Calculations on Ag$_3$PtAu$_2$ (C2) with optB88-vdW (remark: doubtful: it includes the strain energy of another functional's geometry) yield an energy of mixing ΔE$_{mix}$ (reference states: Ag$_2$Au and Pt$_2$Au, both in space group C2/c) of -18.36 meV/atom.